DFT results

Formula & Symmetry & Theory & Remark & E$_{mix}$ (ref. BaSrBi$_{6}$ and BaSrSb$_{6}$, both P4/mmm) [meV per atom] \\
\hline
tetragonal Bi$_{3}$SrBaSb$_{3}$ & P-4m2, #115 & LDA (VWN) & doubtful: it includes the strain energy of another functional's geometry & 0.074 \\